| Formula | Space group | System | Functional | Calculated minimum vertical band gap [eV] |
|---|---|---|---|---|
| MgCdZn₂Te₄ | No. 8 | +1.5% biaxial strain parallel to (001) | r²SCAN | 1.676 |